Calculated properties

One impact of a neutral 35 eV Ar atom on Si3N4 (amorphous, rearranged, with NH2 and NH) (normal incidence, impact line 1.12 Å from a N atom 4.2 Å below the top and 0.41 Å from a Si atom 5.2 Å below the top, slab at 0 K) was studied in r²SCAN molecular dynamics (remark: one trajectory, not a mean; a learned potential made the glass), where its maximum depth d_max of Ar below the topmost host atom (negative above it) equals 4.33 angstrom, its distance of closest approach between the projectile and any H atom equals 1.81 angstrom, its distance of closest approach between the projectile and any N atom equals 1.75 angstrom, its distance of closest approach between the projectile and any Si atom equals 1.62 angstrom, its energy of the most energetic Si recoil in the target equals 3.89 eV and its energy of the most energetic N recoil in the target equals 6.99 eV.
One impact of a neutral 15 eV Ar atom on pristine MgO(100) (perpendicular impact 0.1 Å from the topmost atom (O), trajectory 0.09 Å from O at the top and 0.10 Å from Mg at −2.1 Å relative to the top, substrate T = 0 K) was studied in r²SCAN molecular dynamics (remark: one trajectory, not a mean), where its maximum depth d_max of Ar below the topmost host atom (negative above it) equals -1.00 angstrom, its distance of closest approach between the projectile and any Mg atom equals 2.32 angstrom and its distance of closest approach between the projectile and any O atom equals 1.80 angstrom.
One impact of a neutral 15 eV Ar atom on Si0.5Ge0.5(100)-(2×1), with one Cl on each dimer atom (incident along the normal, aimed at a point 0.1 Å from the highest atom, which is Cl, on a line that passes 0.10 Å from Cl 2.0 Å above the top and 0.75 Å from Ge at the top, slab at 0 K) was studied in r²SCAN molecular dynamics (remark: one trajectory, not a mean), where its maximum depth d_max of Ar below the topmost host atom (negative above it) equals -3.38 angstrom, its distance of closest approach between the projectile and any Cl atom equals 1.75 angstrom, its energy of the most energetic Si recoil in the target equals 1.01 eV, its energy of the most energetic Ge recoil in the target equals 8.45 eV and its energy of the most energetic Cl recoil in the target equals 5.34 eV.